Simulation summary

An O atom (bonded to 3 Ga; 3.45 Å from the defect) at an O vacancy with two H 2.7 and 4.2 Å away (charge +2; as one H on metal and a hydroxyl; the missing O was bonded to 3 Ga; the metals nearest to the vacant site are Ga at 2.0 Å, Ga at 2.1 Å, Ga at 2.4 Å, Ga at 2.8 Å and Ga at 3.4 Å) in amorphous GaZnO_x (Ga/Zn = 5/1) was studied in DFT (r2SCAN) (remark: not checked against measurements; a learned potential made the glass; without the cell's charged background, about 0.2 eV higher per unit of positive charge; with the core hole its sign may differ), where its initial-state O 1s binding energy relative to the average for oxygen in the defect-free film equals 0.62 eV and its initial-state chemical shift of the O 1s XPS binding energy from the same atom's defect-free value equals 0.50 eV.
Within RPBE on r2SCAN geometries, an In atom occupying an Zr site in amorphous Ru₅₀Zr₅₀ (site average) (remark: the same calculation in r2SCAN missed its lab check; a learned potential made the glass; only 1 site gave a value; sites were chosen for an easy hop of the host's atom) is found to have an activation energy of the vacancy hop relative to that of Zr itself (difference in barriers minus vacancy binding) of -0.16 eV.
Ta substituting for Al at the Σ3 (111)[1-10] symmetric tilt grain boundary in CsCl-type NiAl (1.76 solute atoms per nm²) was studied in DFT (PBEsol) (remark: not checked against measurements), where its lowest segregation energy relative to the same kind of site in bulk NiAl (negative if bound) equals -0.66 eV.
Within DFT (r2SCAN), a Si dangling bond (backed by two C and one O) near the interface of SiO2 on 3C-SiC(001) (0.8 Å into the 3C-SiC from interface 1, total charge 0, reaction: Si• + H2O → Si-OH + H) (remark: one path at one site in one model; the bonds that change differ from those named; the products have a lower arrangement; not checked against measurements) is found to have a final-state energy on the reaction path, measured from the unreacted neutral dangling bond and isolated H₂O of 1.38 eV.
the intermediate in the aqueous cleavage of the Si-C bond of Si(OH)3-CH2Si(OH)3 (a cluster model of SiC or SiCO) by F⁻ (3 further explicit waters, etchant at 1 mol/L, associative path; at this point: adduct) was studied in B3LYP-D4/C-PCM, where its Si(central)–C(leaving) bond length equals 1.885 Å, its new Si–F bond length equals 1.790 Å and its angle between the newly bound group and the leaving group at the reaction center equals 91 °.
Within RPBE//rev-vdW-DF2, the reaction HCHO* → HCO* + H* on Ir(111) precovered with 7.8 CO per nm² (1.03 nm² cell) (remark: the layer rearranges into a higher form than its reference, and a lower one may exist; the saddle is mainly another motion than the bond's breaking) is found to have an activation barrier for the back reaction starting from separately adsorbed products of 0.74 eV.
As on Te's site next to P on Te's site in zinc-blende CdTe in F-43m (charge +2, C1 symmetry, local vibrational mode: the highest of 5 found about its light atoms, mainly a stretch of As-P) was studied in HSE06 at r2SCAN's lattice (remark: the defect has a further local mode, which wasn't calculated), where its vibrational wavenumber in the harmonic approximation using a cell with 64 sites and a single k point equals 340 cm^-1.
Within r2SCAN ΔSCF on r2SCAN+rVV10 geometries, a C atom (in C4H13N2Si; bonded to 3 H and N; C-N 1.50 Å; one of 2 alike) of the adsorbed product of the step O-H* + SiH(NMe2)3 → O-SiH(NMe2)2* + HNMe2 on chlorinated α-Al₂O₃ (0001), terminal Cl at 5.1 nm⁻², bridging OH at 5.1 nm⁻² (areal coverage of 0.73 per square nanometer) (remark: its lab check passed, but had no case like this; the product may have lower forms) is found to have a C 1s BE (vs. E_vac of the adsorbate-free surface, one-point calibration to experiment) of 292.51 eV.
missing O atom with H added, near the boundary of amorphous La₂O₃ on amorphous SiO₂ (6.0 Å from interface 1 on the amorphous SiO₂ side) was studied in hybrid DFT (HSE06) (remark: one site in one model; shallow levels aren't counted; the passivant doesn't stay bonded at the defect; includes a wider rearrangement of the stack; its depth differs with its charge), where its q(E_F = E_VBM), a-La₂O₃ equals 3 e and its stable charge state at the CBM of amorphous La₂O₃ equals -1 e.
Within r2SCAN+rVV10 on rev-vdW-DF2 geometries, an ordered monolayer of the sulfonic acid C12H26O3S (R-SO3H → RSO3* + H*, R = dodecyl, H* on a surface anion) on bare monoclinic ZrO2(001) (2.48 molecules per nm², 2 per cell) (remark: this kind of calculation missed its lab check; such changes were mostly too negative; the surface may rebuild to a lower form; includes a rearrangement of the surface) is found to have a change in work function after coating, taken as the vacuum-level step with band bending neglected of -1.01 eV.
Within PBEsol ΔSCF on r2SCAN geometries, the complex formed by an O-site vacancy and a Sc-on-Hf substitution in baddeleyite-type HfO₂ (charge +1, on the O site with 3 Hf at 2.04 to 2.14 Å, atom: Hf with 6 O at 2.02 to 2.15 Å, 2.3 Å from the defect) (remark: such values missed their lab check, which had only other elements; the frozen core may make Hf's shifts 10 to 20% too large) is found to have a Hf 4f BE shift vs. pristine crystal of 0.40 eV.
Within HSE06-D3(BJ)//r2SCAN+rVV10 with a ωB97M-V cluster correction, the etch step I(g) → I (on its neighbour Ge), with the surface's Ge-Ge (the named bond) parted, and Ge-H formed (the first reaction of I• near the Ge-Ge dimer bond of (*Ge)2(*GeH)GeI) on Ge(100)-(2×1), with one H on each dimer atom (1.28 nm² cell) (remark: r2SCAN+rVV10 missed its lab check on barriers; a barrierless path may exist; another bond may react more easily; semilocal DFT tends to lower or remove radicals' barriers; without the halogen atom's spin-orbit coupling) is found to have a transition-state energy relative to the separated reactants of -0.44 eV.
Vacancy-mediated migration of La in RhSi in Pnma, No. 62 (substitutional on the Si site, paired with a Si vacancy, b < a < c setting) was studied in PBEsol on r2SCAN geometries (remark: not checked against measurements; activation energies built on it missed their lab check), where its diffusion barrier along [010] equals 2.26 eV, its upper bound on the 3D migration barrier equals 3.01 eV and its energy of the highest solute–vacancy exchange transition state above the lowest-energy solute–vacancy pair equals 2.26 eV.
Ti diffusion along the coincidence interface of Ru(0001) with N-terminated TiN(111) (matched at 16:13 surface cells, rotated by 13.9°, TiN strained by 0.3% and 0.3%) was studied in DFT (PBEsol) (remark: the same calculation in r2SCAN missed its lab check; an idealized interface), where its segregation energy referenced to the solute's lowest-energy site in bulk Ru (negative values favor segregation) equals -2.32 eV.
the reaction Si3H8* + Br* → SiH3SiH2SiH2* + HBr* on Si-terminated tetragonal MoSi2(112) precovered with 6.5 Br per nm² (1.24 nm² cell) was studied in optB88-vdW//rev-vdW-DF2 (remark: the same calculation in rev-vdW-DF2 missed its lab check on clean surfaces' barriers; the layer has a lower arrangement that the search missed; the barrier may be too high, as the path starts above the reactants' lowest state; the surface itself rearranges; the layer rearranges into a higher form than its reference, and a lower one may exist), where its difference in gas-referenced transition-state energy between the covered and clean surfaces (covered − clean) equals 1.74 eV.
Randomly placed Rh atoms on Al sites in Al in Fm3̄m, No. 225 (c = 2.9/100 per lattice site, no phonons, direction-averaged) was studied in r2SCAN + Kubo-Greenwood on PBEsol geometries, where its ρ_res equals 9.9 μΩ cm and its residual electrical resistivity normalized by defect concentration equals 3.4 μΩ cm per % of sites.